- polar orthorhombic (Pca21) Hf0.5Zr0.5O2 with Y on 6.25% of the cation sites and Ta on 6.25% of the cation sites, (001) film at 0% biaxial strain, one quasi-random Hf14Zr14Y2Ta2O64 cell: GGA-PBEsol (remark: not checked against measurements) average low-frequency dielectric constant at constant strain 24.8, low-frequency dielectric constant along the growth direction at constant strain 25.1, one third of the trace of the optical dielectric tensor 5.34, static dielectric tensor component ε11 at fixed strain, with 1 along the long axis a 21.8, ε22^S (static) 27.6, clamped static relative permittivity along the polar axis c 25.1
- tetragonal (P42/nmc) ZrO2 with Gd on 6.25% of the cation sites and Ta on 6.25% of the cation sites, stress-free, one quasi-random Zr28Gd2Ta2O64 cell: GGA-PBEsol (remark: the same calculation in r2SCAN+rVV10 missed its lab check) average low-frequency dielectric constant at constant strain 50.6, smallest principal component of the clamped static dielectric tensor 22.6, middle principal static relative permittivity at fixed strain 56.5, maximum principal value of the clamped static dielectric tensor (constant strain) 72.8
- calcium-doped tetragonal Hf0.5Zr0.5O2 (space group P42/nmc) with Ca on 3.12% of its cation sites and compensating vacancies on 1.56% of its O sites, clamped to the polar phase's (001) plane at 0% biaxial strain, in its own lowest orientation, one quasi-random Zr16Hf15CaO63 cell: r²SCAN (remark: the same calculation in r2SCAN+rVV10 missed its lab check; functionals disagree widely) average low-frequency dielectric constant at constant strain 82.4, zero-frequency out-of-plane permittivity, strain-clamped, with in-plane fourfold axis 121.1, smallest principal component of the clamped static dielectric tensor 19.1, middle principal static relative permittivity at fixed strain 105.3, maximum principal value of the clamped static dielectric tensor (constant strain) 122.7
- sub-stoichiometric tetragonal HfO2 (P42/nmc) with 3.12% uncompensated vacancies on O sites, clamped to the polar phase's (111) plane at 0% biaxial strain, in its own lowest orientation, Hf32O62 cell: LDA (remark: the same calculation in r2SCAN+rVV10 missed its lab check; functionals disagree widely) average low-frequency dielectric constant at constant strain 59.3, out-of-plane static permittivity at fixed strain, fourfold axis about 55° from the film normal 70.2, smallest principal component of the clamped static dielectric tensor 18.7, middle principal static relative permittivity at fixed strain 60.1, maximum principal value of the clamped static dielectric tensor (constant strain) 99.1
- aluminum and tantalum co-doped tetragonal-phase HfO2 (P42/nmc), at 6.25% and 6.25% of cation sites, respectively, clamped to the polar phase's (001) plane at -2% biaxial strain, in its own lowest orientation, one quasi-random Hf28Al2Ta2O64 cell: r²SCAN (remark: the same calculation in r2SCAN+rVV10 missed its lab check; the tetragonal cell is distorted, and is tetragonal only on average) average low-frequency dielectric constant at constant strain 23.3, out-of-plane static dielectric constant at fixed strain, with the fourfold axis along the film normal 17.0, smallest principal component of the clamped static dielectric tensor 16.9, middle principal static relative permittivity at fixed strain 21.6, maximum principal value of the clamped static dielectric tensor (constant strain) 31.5
- magnesium-doped tetragonal ZrO2 (space group P42/nmc) with Mg on 3.12% of its cation sites and compensating vacancies on 1.56% of its O sites, clamped to the polar phase's (001) plane at -2% biaxial strain, in its own lowest orientation, one quasi-random Zr31MgO63 cell: GGA-PBEsol (remark: the same calculation in r2SCAN+rVV10 missed its lab check) average low-frequency dielectric constant at constant strain 40.2, zero-frequency out-of-plane permittivity, strain-clamped, with in-plane fourfold axis 53.7, smallest principal component of the clamped static dielectric tensor 20.6, middle principal static relative permittivity at fixed strain 45.8, maximum principal value of the clamped static dielectric tensor (constant strain) 54.3
- tetragonal (P42/nmc) Hf0.5Zr0.5O2 with Pb on 3.12% of the cation sites and compensating vacancies on 1.56% of the O sites, stress-free, one quasi-random Zr16Hf15PbO63 cell: LDA (remark: the same calculation in r2SCAN+rVV10 missed its lab check; the cell is held, and may deform if free; linear only in small fields; functionals disagree widely) average low-frequency dielectric constant at constant strain 51.0, smallest principal component of the clamped static dielectric tensor 21.0, middle principal static relative permittivity at fixed strain 62.8, maximum principal value of the clamped static dielectric tensor (constant strain) 69.2
- tetragonal (P42/nmc) ZrO2, clamped to the polar phase's (101) plane at -2% biaxial strain, in its own lowest orientation: r²SCAN (remark: the same calculation in r2SCAN+rVV10 missed its lab check) average low-frequency dielectric constant at constant strain 42.2, out-of-plane static permittivity at fixed strain, fourfold axis about 45° from the film normal 42.2, smallest principal component of the clamped static dielectric tensor 17.7, middle principal static relative permittivity at fixed strain 48.2, maximum principal value of the clamped static dielectric tensor (constant strain) 60.7
- polar o-HfO2 with 3.12% of the cations replaced by Co and 1.56% of the O sites left vacant as compensation, stress-free, one quasi-random Hf31CoO63 cell: HSE average low-frequency dielectric constant at constant strain 20.6, static dielectric tensor component ε11 at fixed strain, with 1 along the long axis a 18.3, ε22^S (static) 21.9, clamped static relative permittivity along the polar axis c 21.8
- polar o-HfO2 with 12.5% of the cations replaced by Eu and 3.12% of the O sites left vacant as compensation, stress-free, one quasi-random Hf28Eu4O62 cell: HSE average low-frequency dielectric constant at constant strain 22.0, static dielectric tensor component ε11 at fixed strain, with 1 along the long axis a 19.1, ε22^S (static) 22.4, clamped static relative permittivity along the polar axis c 24.4
- polar orthorhombic (Pca21) HfO2 with Y on 6.25% of the cation sites and Ta on 6.25% of the cation sites, (001) film at +2% biaxial strain, one quasi-random Hf28Y2Ta2O64 cell: LDA (remark: not checked against measurements) average low-frequency dielectric constant at constant strain 23.9, low-frequency dielectric constant along the growth direction at constant strain 23.1, one third of the trace of the optical dielectric tensor 5.18, static dielectric tensor component ε11 at fixed strain, with 1 along the long axis a 21.0, ε22^S (static) 27.6, clamped static relative permittivity along the polar axis c 23.1
- polar Pca2₁ phase of ZrO2 with 12.5 cat.% La and 12.5 cat.% Ta, stress-free, one quasi-random Zr24La4Ta4O64 cell: r2SCAN+rVV10 (remark: the polar phase is strongly distorted) average low-frequency dielectric constant at constant strain 37.9, static dielectric tensor component ε11 at fixed strain, with 1 along the long axis a 23.0, ε22^S (static) 36.8, clamped static relative permittivity along the polar axis c 54.1